First-principles data

Calculations on a C atom (in a molecule with no bond to the surface; bonded to 2 O and C) of intact adsorbed acetic acid on α-cristobalite SiO2(101) with 2.4 OSiMe3 and 2.4 OH per nm² (coverage 0.61 per nm²) with PBEsol ΔSCF on r²SCAN+rVV10 geometries (remark: its lab check passed, but had no case like this; one of several forms of this termination; at best metastable, as a reacted form is lower; less sure, as electrons probably drifted into a level that the hole pulls down) yield a core-level C 1s binding energy (from the vacuum level of the adsorbate-free surface, calibrated to one measured line) of 294.06 eV.